Simulation summary

[HSE] Li2ZnSiTe4 in I-42m: net magnetic moment μ = 0.00 μ_B/atom
[r²SCAN] Hf4MoN4 in I4/m: net magnetic moment μ = 0.00 μ_B/atom
[GGA-PBEsol] CaW2B6 in Immm: net magnetic moment μ = 0.00 μ_B/atom
[r²SCAN] Ti2MoGe2 in P4/mbm: net magnetic moment μ = 0.00 μ_B/atom
[r²SCAN] Sr4Te3 in Pm-3m: net magnetic moment μ = 0.00 μ_B/atom
[r²SCAN] ScB4 in P4/mbm: net magnetic moment μ = 0.00 μ_B/atom
[r²SCAN] Ho2NiSi in Amm2 (remark: 4f moments left out): net magnetic moment μ = 0.00 μ_B/atom
[r²SCAN] Cu4TiTe4 in I-42m: net magnetic moment μ = 0.00 μ_B/atom
[r²SCAN] CuSe2 in Pnnm: net magnetic moment μ = 0.00 μ_B/atom
[HSE] ordered Ga0.875Al0.125P in F-43m: net magnetic moment μ = 0.00 μ_B/atom
[r2SCAN+U] Y2W2O7 in I41/a: net magnetic moment μ = 0.36 μ_B/atom
[r2SCAN+rVV10] CsHgScTe3 in Cmcm: net magnetic moment μ = 0.00 μ_B/atom
[r²SCAN] Sr5Al6 in P-6m2: net magnetic moment μ = 0.00 μ_B/atom
[r²SCAN] YNiC in P42/mmc: net magnetic moment μ = 0.00 μ_B/atom
[HSEsol] Cs2ZnTiS4 in Fddd: net magnetic moment μ = 0.00 μ_B/atom
[r2SCAN+rVV10] Rb2LiScCl6 in Fm-3m: net magnetic moment μ = 0.00 μ_B/atom
[r2SCAN+rVV10] Y3NiGe2 in Pnma (remark: the magnetic order is undecided): net magnetic moment μ = 0.15 μ_B/atom
[r2SCAN+rVV10] TlIn2GaSe4 in I222: net magnetic moment μ = 0.00 μ_B/atom
[r2SCAN+rVV10] zinc-blende CdSe: net magnetic moment μ = 0.00 μ_B/atom
[optB86b-vdW] HfTe4 in P4/mcc: net magnetic moment μ = 0.00 μ_B/atom
[r2SCAN+rVV10] Y4Al4O11 in P1: net magnetic moment μ = 0.00 μ_B/atom
[r²SCAN] K2AgSb in Cmcm: net magnetic moment μ = 0.00 μ_B/atom
[r2SCAN+rVV10] Sn4SbTe3 in I4/mmm: net magnetic moment μ = 0.00 μ_B/atom
[r²SCAN] Zr3Ta3N in Fd-3m: net magnetic moment μ = 0.00 μ_B/atom
[r²SCAN] Tm3Pt in Pnma (remark: 4f moments left out; the magnetic order is undecided): net magnetic moment μ = 0.10 μ_B/atom
[r²SCAN] Ni7As in Fm-3m: net magnetic moment μ = 0.49 μ_B/atom
[PBE0] K2B4O7 in P-1: net magnetic moment μ = 0.00 μ_B/atom
[r2SCAN+rVV10] Zr3AsTe3 in R3m: net magnetic moment μ = 0.06 μ_B/atom
[r²SCAN] ordered Zr4.5Ti0.5In in P4/mmm: net magnetic moment μ = 0.00 μ_B/atom
[HSE] Ca3Bi2O in Cmcm: net magnetic moment μ = 0.00 μ_B/atom
[r²SCAN] RbAu3Al4 in P4/mmm: net magnetic moment μ = 0.00 μ_B/atom
[r2SCAN+rVV10] Ag2Zn3 in C2/m: net magnetic moment μ = 0.00 μ_B/atom